Computed values

Crystal & Symmetry & Case & Functional & E$_{surf}$ [J m⁻²] & lab value \\
\hline
trigonal Mn$_2$Rh$_3$Bi(10$\bar{1}$4) & P$\bar{3}$m1, no. 164 & - & r²SCAN & 1.4 & - \\
cubic PdAuIn$_2$(110) & Fm$\bar{3}$m, no. 225 & - & r²SCAN & 0.6 & - \\
orthorhombic GdAl(031) & Pbcm, no. 57 & - & r²SCAN & 1.2 & - \\
monoclinic Ca$_4$Ti$_3$O$_{10}$(10$\bar{2}$) & P2$_1$/c, no. 14 & - & r²SCAN & 1.1 & - \\
monoclinic LaGaTe$_2$(012) & P2$_1$/m, no. 11 & - & r2SCAN+rVV10 & 0.6 & - \\
tetragonal BeCdSn$_2$As$_4$(102) & I$\bar{4}$2m, no. 121 & - & r2SCAN+rVV10 & 0.8 & - \\
orthorhombic ZrWMo(211) & Imma, no. 74 & - & r²SCAN & 2.9 & - \\
triclinic Ni$_6$IrZn$_3$Ga$_2$(201) & P1, no. 1 & treated as non-magnetic & r²SCAN & 1.7 & - \\
Li7MgBi & P3m1 & (0001) surface & r2SCAN+rVV10 & 0.6 & - \\
orthorhombic Mn$_6$Pd$_7$Ge$_5$(211) & Imm2, no. 44 & - & r²SCAN & 1.3 & - \\
orthorhombic Ta$_3$VNi$_2$(111) & Fmm2, no. 42 & - & r²SCAN & 2.8 & - \\
tetragonal Nb$_5$C$_4$H(130) & I4/m, no. 87 & - & r²SCAN & 1.8 & - \\
orthorhombic Bi$_2$W$_2$O$_9$(100) & Cmc2$_1$, no. 36 & - & r²SCAN & 0.9 & - \\
cubic Y$_2$Pd$_6$B(110) & Fm$\bar{3}$m, no. 225 & - & r²SCAN & 1.6 & - \\
tetragonal PdPtSe$_2$(001) & P4$_2$/m, no. 84 & - & r²SCAN & 0.8 & - \\
triclinic MgMoO$_3$(121) & P$\bar{1}$, no. 2 & - & r²SCAN & 1.3 & - \\
Co3Si & Cmcm & (110) surface & r²SCAN & 2.1 & - \\
triclinic Gd$_8$AuGa$_7$O$_{24}$(1$\bar{1}$0) & P$\bar{1}$, no. 2 & - & r²SCAN & 1.3 & - \\
Ga2GeS & P-4m2 & (113) surface & r²SCAN & 0.7 & - \\
rhombohedral LiCuZnTe$_2$(01$\bar{1}$8) & R3m, no. 160 & - & r²SCAN & 0.3 & - \\
hexagonal LaNi$_2$Ir$_3$(11$\bar{2}$2) & P6/mmm, no. 191 & treated as non-magnetic & r²SCAN & 2.3 & - \\
monoclinic Te$_4$S$_5$(110) & C2, no. 5 & - & r2SCAN+rVV10 & 0.2 & - \\
tetragonal MgSi$_4$C$_3$N$_2$(100) & I$\bar{4}$m2, no. 119 & - & r2SCAN+rVV10 & 3.0 & - \\
orthorhombic C(101) & Immm, no. 71 & - & r2SCAN+rVV10 & 0.1 & C (graphite, P63/mmc): mean surface energy 0.11 J/m² (powder) \\